{"compound": "monoclinic Al8AuCu3Ca", "space_group": "C2/m", "method": "MACE-MPA-0 (machine-learned potential)", "remark": "doubtful: the cell and its end members may not have kept one structure", "mixing energy relative to CaCu4Al8 and CaAu4Al8 in the I4/mmm structure [meV per atom]": -6.969}
{"compound": "monoclinic Al8Au3CuCa", "space_group": "C2/m", "method": "LDA", "remark": "doubtful: it includes the strain energy of another functional's geometry", "mixing energy relative to CaCu4Al8 and CaAu4Al8 in the I4/mmm structure [meV per atom]": -3.194}